Calculated properties

| Compound | Space group | System | Functional | Remark | Result |
|---|---|---|---|---|---|
| wurtzite beryllium oxide | - | P$_{\mathrm{Be}}$ center | DD-RSH-CAM | a charge may not be stable | PL FWHM (300 K, hole capture, initial charge 0) 1.09 eV |
| CuAu-ordered GaAlAs2 | P-4m2 | Sb on Al's site, an ordered alloy | DD-RSH-CAM | - | emission linewidth at 300 K for electron capture by the +2 charge state 0.26 eV |
| 4H-SiC | P63mc | vanadium (V, which isn't a vacancy) on Si's site, on the 2a site with 4 C neighbours at a mean 1.88 Å | DFT-HSE06 | this method missed its lab check on levels | PL FWHM (300 K, hole capture, initial charge -1) 0.46 eV |
| ferroelectric orthorhombic hafnium oxide | - | Ti$_{\mathrm{Hf}}$ center | DFT-HSE06 | this method missed its lab check on levels | PL FWHM (300 K, hole capture, initial charge -1) 0.68 eV |
| ZnInGaO$_{4}$ (indium gallium zinc oxide) | R3m, #160 | Ti$_{\mathrm{i}}$ center | DFT-HSE06 | a lower state may be missing; the guest may have taken a host atom's site; this method missed its lab check on levels | PL FWHM (300 K, hole capture, initial charge +3) 0.74 eV |
| rutile titanium dioxide | - | Ag$_{\mathrm{i}}$ center | DD-RSH-CAM | a lower state may be missing; the guest may have taken a host atom's site; this method missed its lab check on levels | emission linewidth at 300 K for electron capture by the +2 charge state 0.66 eV |
| ferroelectric LiNbO3 | R3c | interstitial P | DFT-HSE06 | a lower state may be missing; this method missed its lab check on levels | PL FWHM (300 K, hole capture, initial charge +2) 0.54 eV |
| Si$_{2}$ON$_{2}$ (disilicon dinitride oxide) | Cmc2$_{1}$, #36 | Pd$_{\mathrm{Si}}$ center | DFT-HSE06 | - | PL FWHM (300 K, hole capture, initial charge -2) 0.65 eV |
| t-zirconia | - | substitutional vanadium impurity at the zirconium site | DFT-HSE06 | a charge may not be stable; this method missed its lab check on levels | PL FWHM (300 K, hole capture, initial charge -1) 0.75 eV |
| alpha-Si3N4 | P31c | interstitial Au | DD-RSH-CAM | a lower state may be missing; this method missed its lab check on levels | PL FWHM (300 K, hole capture, initial charge 0) 0.63 eV |
| C | Fd-3m | Cd on C's site | DFT-HSE06 | - | emission linewidth at 300 K for electron capture by the 0 charge state 0.25 eV |
| cubic boron nitride | - | C$_{\mathrm{N}}$ center | DD-RSH-CAM | a charge may not be stable; a lower state may be missing; this method missed its lab check on levels | emission linewidth at 300 K for electron capture by the 0 charge state 0.77 eV |
| hexagonal lanthanum oxide | - | Nb$_{\mathrm{La}}$ center | DD-RSH-CAM | - | PL FWHM (300 K, hole capture, initial charge +1) 0.77 eV |
| 2H-molybdenum diselenide | P6$_{3}$/mmc, #194 | B$_{\mathrm{i}}$ center | DFT-HSE06 | a lower state may be missing; this method missed its lab check on levels | emission linewidth at 300 K for electron capture by the 0 charge state 0.33 eV |
| Al7 N8 Sc1 | Cm, #8 | Mo$_{\mathrm{i}}$ center, chemically ordered alloy | DD-RSH-CAM | a lower state may be missing; this method missed its lab check on levels | PL FWHM (300 K, hole capture, initial charge +1) 0.58 eV |
| wurtzite aluminum nitride | - | Mg$_{\mathrm{Al}}$ center | DD-RSH-CAM | this method missed its lab check on levels | emission linewidth at 300 K for electron capture by the 0 charge state 0.65 eV |